Calculated properties

Compound & Symmetry & Method & Bulk modulus B [GPa] \\
\hline
YGaAlN$_{3}$ & Cm & SevenNet-0 (machine-learned potential) & 133 \\